Simulation summary

gaseous Se(NEt2)(OH), name: (diethylamido)(hydroxo)selenium
functional: ωB97X-D3(BJ)
r(Se-N): 1.787 Å
r(Se-O): 1.820 Å
N–Se–O angle: 104 degrees